Computed values

According to r2SCAN+rVV10, RbC$_4$H (R$\bar{3}$m, no. 166) has a localized surface plasmon resonance quality factor −ε$_1$/ε$_2$ at 1064 nm of 0.00, a reflectance (1064 nm) of 16 %, a visible light transmittance of a film 10 nm thick of 80 % and a polarised reflectance contrast ΔR at 1064 nm of 15 points.